Calculated properties

- (101)-oriented alpha-cristobalite SiO2 with 4.9 Q3 Si-OH surface sites per nm², band of the antisymmetric deformation of CH3 bonded to N (the higher in wavenumber of 2 such; one mode per cell) at the reacting site before the step O-Hf(NEtMe)(OH)2* + H2O → O-Hf(OH)3* + HNEtMe (earlier: Hf(NEtMe)4 binds at O-H and loses NEtMe as HNEtMe, then H2O replaces the grafted group's NEtMe with OH, releasing HNEtMe (twice)), computational cell 1.6 nm² in area: r²SCAN+rVV10 (remark: not checked against measurements) absolute IR intensity A per cell (E-field perpendicular to the surface) 5.6 km/mol